Calculated properties

compound, space group, case, theory, remark, result
zinc-blende silicon carbide, -, "Cl_C, defect charge +2, spin moment 1 μ_B, 1×10²⁰ defects per cm³, 300 K, BTE-RTA, phonon-electron scattering not included", PBEsol (partly with r2SCAN force constants) + T-matrix and Boltzmann transport, "the same calculation in r2SCAN missed its lab check on dopants that give free carriers; the defect's scattering is probably a little low; leaves out scattering by the defect's spin or reorientation; may not be converged in the phonon mesh; from a small supercell, whose images affect the defect strongly", frequency below which phonons carry 50% of the heat 2.7 THz; mean free path below which phonons carry 50% of the heat 1200 nm
trimolybdenum silicide, "Pm-3n, no. 223", "vacancy-assisted hafnium migration, substituting for Mo, as a complex with a vacant Mo site", r2SCAN meta-GGA, -, Bader charge of Hf in the lowest-energy configuration 1.43 e; μ(Hf) in the lowest-energy state 0 μ_B; ΔV_rel (ground state) -1.4 Å3; nearest hafnium-silicon separation in the lowest-energy state 2.69 Å; nearest hafnium-molybdenum separation in the lowest-energy state 2.71 Å
the reaction Al(MeCp)I* → AlI* + (MeCp)* on Al-terminated D023-ZrAl3(110), -, -, rev-vdW-DF2, this method puts whole depositions too far uphill, ΔE of reaction with adsorbates at infinite separation 0.27 eV
"amorphous multicomponent oxide with In, Ga and Zn cations in a mole ratio of 1:3:6", -, "Ga atom (neighbours O at 1.82, 1.88, 1.89 and 1.89 Å; nearest metal Ga at 3.02 Å; 2.87 Å from the defect) at interstitial H (charge +1; as a hydroxyl; nearest metals Ga at 2.4 Å, Ga at 2.5 Å, Zn at 2.6 Å, Zn at 2.7 Å and Ga at 2.9 Å)", HSE06 on r2SCAN geometries, such values missed their lab check; a learned potential made the glass, ⁷¹Ga quadrupolar coupling constant C_Q 10.0 MHz; η (EFG) 0.66
decomposition of surface-bound NH3 to surface-bound NH2 and H on Ir(211) with 9.1 coadsorbed NH per nm², -, lateral cell area: 1.09 nm², harmonic transition-state theory on r2SCAN+rVV10//rev-vdW-DF2, the same calculation in rev-vdW-DF2 missed its lab check on clean surfaces' barriers, "log10 k_fwd (s⁻¹) at 200 °C -1.5; log10 k_fwd (s⁻¹) at 300 °C 1.0; log10 k_fwd (s⁻¹) at 400 °C 2.8; log10 γ (reaction probability per gas-phase collision with the surface, no blocking by the layer, 300 °C) -6.7"
ordered Mg0.5Zn0.5Se, "P-4m2, no. 115", "B_Mg, alloy with an ordered atomic arrangement", G0W0 from r2SCAN + r2SCAN+rVV10 relaxation energies, a charge may not be stable; the host's gap may be too narrow; not converged with the cell's size; not checked against measurements, E(+1/−1) - E_VBM 3.30 eV
vapor-phase ligand metathesis of BBr3 with SiH2Cl2 giving BHBr2 and SiHBrCl2, -, -, PW6B95-D3(BJ)//ωB97X-D3(BJ), not checked against measurements, "ΔH‡ (298 K, singlet path, vs. separated reactants) 72.5 kJ mol⁻¹"
Pd-In compound Pd2In, "Pnma, no. 62", "(001) single crystal, transport along [010], fully diffuse surface scattering (p = 0)", r2SCAN + a Boltzmann size-effect model, not checked against measurements; its bulk resistivity comes from a calculation that missed its lab check, "295 K resistivity of a square nanowire, 5 nm × 5 nm cross-section 28.3 μΩ cm; 295 K resistivity of a square nanowire, 10 nm × 10 nm cross-section 19.1 μΩ cm; 295 K resistivity of a square nanowire, 20 nm × 20 nm cross-section 14.4 μΩ cm"
"TS2 (Y–O bond cleavage, Y2O3 model cluster YCl2(H2O)-OY(OH)2(H2O), aqueous F⁻ etchant)", -, "3 further explicit waters, etchant at 1 mol/L, a path on which the metal first binds the new group; at this point: Y-O breaks and H transfer", ωB97M-V/SMD//B3LYP-D4, -, Y-O Wiberg bond order (bond to the leaving group) 0.15; central Y atomic charge (IAO) 1.25 e; IAO-derived partial atomic charge on the O being displaced -0.74 e
"Ge-H scission in the SiGe cluster model GeH2(SiH3)-H by H2O, assisted by NH3, in water", -, "direct reaction in 1 M etchant without forming an adduct, 3 extra explicit solvent waters", LC-ωPBE-D3(BJ)/SMD//B3LYP-D4, this method missed its lab check; ωB97M-V's barriers for Ge and SiGe are far above those from measured etch rates, Gibbs free energy of activation ΔG‡ at 25 °C for the greatest climb from the reactants or any previously reached minimum 145.2 kJ mol⁻¹; decadic logarithm of the Eyring–Polanyi rate per bond in s⁻¹ at 25 °C with etchant at 1 mol dm⁻³ -12.6
monolayer of SnS-type SnGeTe2 whose upper sublayer holds Ge and Te and whose lower sublayer holds Sn and Te, -, "displacement switched to the zigzag direction, polar lattice kept", r2SCAN meta-GGA, not checked against measurements, energy relative to the polar phase 144.07 meV per 4-atom cell
interstitial hydrogen near the interface of an Al2O3 layer on In-terminated InAs(001), -, "1.0 Å into the InAs from interface 2, the lower cation-terminated (001) face of InAs against Al2O3, bonded to 1 O at charge +1, bonded to 1 In at charge -1, Fermi level at the VBM of InAs, against H2 molecules", r2SCAN meta-GGA, one site in one model; not converged with the cell's size; its depth differs with its charge; not checked against measurements, formation energy (q = -1) 1.22 eV
"(Sc, F) co-substituted perovskite BaTiO3 (1 Sc on Ti sites and 1 F on O sites per 8 formula units)", -, "most stable configuration found, fully relaxed cell, monoclinic Cm, pseudocubic a ≤ b ≤ c, monodomain, constant strain, T = 0 K", DFT-LDA, "the same calculation in r2SCAN+rVV10 missed its lab check; seems to include a switch that may be irreversible; the cell is polar, so this may be a frozen ferroelectric's response", "ΔD/(ε_0 ΔE) along b between E = ±1 MV/cm 197; electric-field-induced polarisation at 1 MV/cm along the stiffer of +b and −b 5.55 μC/cm2; stored energy density ∫E dP from 0 to 1 MV/cm along b, on the stiffer side of the P–E curve 2.52 J/cm³; induced polarization ΔP at E = 1 MV/cm in the more polarizable sense of b 29.12 μC/cm2; charged energy density for a b-axis field of 1 MV/cm with the dielectrically softer polarity 3.93 J/cm³"
pristine Ru(0001) slab, -, "band of the antisymmetric Si-C stretch of CH3 bonded to Ru and Si (one mode per cell) at the reacting site before the step Cl* + SiMe3* → SiMe3Cl (earlier: SiMe3Cl dissociates at its bond to Cl), A_cell = 1.0 nm²", r2SCAN+rVV10, not checked against measurements, out-of-plane IR intensity per cell 0.0 km/mol
IGZO, "P2/m, no. 10", "F_i-Sn_Ga associate, cation-ordered structure, total magnetic moment 1 μB for q = +1 and 0 μB for q = 0", r2SCAN meta-GGA, "one charge would lose its carrier to a band; such barriers missed their lab check, and real ones can be far lower", classical electron capture barrier at charge +1 from the configuration coordinate diagram 0.03 eV
HF2⁻ attack on a ScF2(H2O)-NHSc(OH)2(H2O) cluster representing ScN with Sc–N bond rupture in aqueous medium, -, "3 additional explicit water molecules, 1 M etchant, pathway in which the metal first binds the incoming group", PBE0-D3(BJ)/SMD//B3LYP-D4, "this method missed its lab check; the metal has fewer neighbors than in many solids, so may react far more easily than its film; the metal may hold too few waters; ωB97M-V's barriers on metals are below measured ones; forms with a further bridge, which can be much lower, were left out", Gibbs free energy of activation ΔG‡ at 25 °C for the greatest climb from the reactants or any previously reached minimum 35.7 kJ mol⁻¹; decadic logarithm of the Eyring–Polanyi rate per bond in s⁻¹ at 25 °C with etchant at 1 mol dm⁻³ 6.5
attack of H2O2 on the oxidized hafnium nitride surface model Hf(OH)3-NHHf(OH)3 in water that cleaves Hf–N and leaves O–O intact, -, "3 additional explicit water molecules, 1 M etchant, pathway in which the metal first binds the incoming group", PBE0-D3(BJ)/SMD//B3LYP-D4, "this method missed its lab check; includes the metal's uptake of water; the metal may hold too few waters; forms with a further bridge, which can be much lower, were left out", "ΔG‡(TS1) vs. separated reactants (Hf–O formation, 25 °C) -117.9 kJ mol⁻¹; relative Gibbs energy of IM3 (bond unbroken, new non-aqua ligand on the metal center, separated reactants = 0, 25 °C) -158.5 kJ mol⁻¹; relative Gibbs energy of TS4 (Hf-N bond breaking, 25 °C, separated reactants set to zero) -95.2 kJ mol⁻¹"
the gas-phase ligand exchange Ti(CH3)Cl3 + SiH(CH3)3 → TiHCl3 + Si(CH3)4, -, -, transition-state theory with Eckart tunneling on PW6B95-D3(BJ)//ωB97X-D3(BJ), not checked against measurements, log10(k_∞/cm³ molecule⁻¹ s⁻¹) at 100 °C -31.3; log10(k_∞/cm³ molecule⁻¹ s⁻¹) at 200 °C -28.1; log10(k_∞/cm³ molecule⁻¹ s⁻¹) at 300 °C -25.9; log10(k_∞/cm³ molecule⁻¹ s⁻¹) at 400 °C -24.4
Mo growth on Mo(321) by thermal ALD with sequential exposures to MoO2(acetylacetonate)2 and H2O, -, "doses: 10 Pa for 2 s then 100 Pa for 10 s, with 5 s purges, acac: acetylacetonate", a mean-field microkinetic model on r2SCAN+rVV10//rev-vdW-DF2 (worse than guessing on published processes), "this model missed its lab check; every site acts as a step edge in the model; the precursor already loosens a ligand as it lands; the model has no sink for the precursor's carbon, so any that stays limits growth; saturation is unsure, as dense layers rebuild the surface; no growth of Mo, with solid MoO2 favoured; that may be false, as this functional puts deposition too far uphill", net Mo growth per cycle at 300 °C 0.00 atoms/nm²; net Mo growth per cycle at 400 °C 0.00 atoms/nm²
"N-substituted 2H-MoS2 (P63/mmc, 1.56% of S replaced, N_N = 5.8×10²⁰ cm⁻³)", -, "bulk layered host at its undoped r2SCAN+rVV10 lattice constants, regularly spaced neutral dopants, without spin-orbit effects", TASK on r2SCAN+rVV10 geometries, not checked against measurements, E_V − E_F (undoped host with the same number of holes in jellium) 0.334 eV
near-interface Zn_Al in an a-Al2O3/a-InGa3Zn2O8 stack, -, "z = 5.2 Å into a-Al2O3 (z = 0 at interface 1), bonding neighbors: 6 O", r2SCAN meta-GGA, one site in one model; shallow levels aren't counted, preferred charge state for a Fermi level at the valence band top of amorphous InGa3Zn2O8 0.00 e; thermodynamically stable charge state for E_F at the a-InGa3Zn2O8 CBM -1 e
corundum (aluminum oxide), -, "H_i-Zr_Al associate, charge -1, spin 1/2, about C1 symmetry, nucleus: O with 3 Al at 1.82 to 1.92 Å and 1 Zr at 2.07 Å, 2.07 Å from the atom with the most spin", HSE06 hybrid DFT, -, isotropic ¹⁷O hyperfine constant A_iso 0.73 MHz; anisotropic ¹⁷O hyperfine coupling constant b (A∥ = a + 2b) -4.69 MHz; quadrupolar coupling constant χ of oxygen-17 2.69 MHz; quadrupole asymmetry parameter 0.68; atomic spin population (Voronoi partitioning) 0.044 electrons; site-projected net spin of p character (PAW sphere) 0.011 electrons
wurtzite-structure Al0.75Sc0.25N containing 8.33 at.% zinc and 8.33 at.% titanium relative to total cations, -, "stress-free, one Al28Sc12Ti4Zn4N48 SQS, homogeneous ferroelectric reversal along the path through the layered-hexagonal nonpolar reference", DFT-LDA, the same calculation in r2SCAN+rVV10 missed its lab check; real films switch at far lower fields, "intrinsic coercive field from the maximum slope of the switching path, forward 7.6 MV/cm; intrinsic coercive field for backward switching, from the steepest slope of the energy path 6.9 MV/cm"
tantalum metal, "Im-3m, no. 229", "P at a vacancy trap site, P coordinated by 14 Ta, vacancy formation energy included, P from PH3 releasing H2", r2SCAN+rVV10 on rescaled r2SCAN geometries, not checked against measurements, heat of solution without zero-point correction -0.77 eV; energy of solution corrected for zero-point vibrations using r2SCAN frequencies -0.99 eV